We ran PBEsol at r2SCAN's lattice on Si on Al's site next to interstitial O in alpha-Al2O3 (R-3c) (charge +1, C1 symmetry) and found that its average Si–O bond length over 2 bonds to the defect Si is 1.688 Å and its O–O bond length at the defect is 1.416 Å.

We ran HSE06 at r2SCAN's lattice on a nearest-neighbor Va_O–Si_Zr pair in m-ZrO₂ (defect charge -1, O site with CN = 3, C1 point symmetry) and found that its average Si–O bond length over 2 bonds to the defect Si is 1.702 Å.

We ran HSE06 at r2SCAN's lattice on the Si_Hf defect in o-HfO₂ (Pca2₁) (C1 geometry, q = 0) and found that its average Si–O bond length (2 bonds of the defect Si, 96-site supercell, single k-point) is 1.746 Å.

We ran RPBE at r2SCAN's lattice on a nearest-neighbor Si_Ga–Li_Ga pair in monoclinic Ga₂O₃ (defect charge +1, Ga site with CN = 4, C1 point symmetry) and found that its average Si–O bond length over 2 bonds to the defect Si is 1.639 Å.